Calculated properties

Q: What does r²SCAN+rVV10 give for AlCl3 adsorbed on the clean NiSi(010) surface, indexed in the Pnma setting with b shortest (coverage 0.89 per nm², intact) (remark: the thin slab distorts; the surface is metastable, as it has a lower form)?
A: The shortest adsorbate–surface Al–Si distance is 2.46 Å, the shortest adsorbate–surface Cl–Ni distance is 2.38 Å, the shortest adsorbate–surface Cl–Si distance is 2.29 Å and the largest-magnitude change in Al-Cl bond length on adsorption (signed) is 0.243 Å.